Computed values

Task: estimate the r2SCAN result for Ca₄PdAu₃ (space group I4/mmm).
Answer: reflectance (450 nm) 52 %, reflectance (550 nm) 56 %, reflectance (633 nm) 63 % and reflectance (650 nm) 66 %